Simulation summary

With GGA-PBEsol, we obtain for a slab model of the (110) surface of MnFe₂PdNi₂ (roughly 7 Å in thickness, outermost Mn sites occupied by Re) a vacuum work function of 4.82 eV.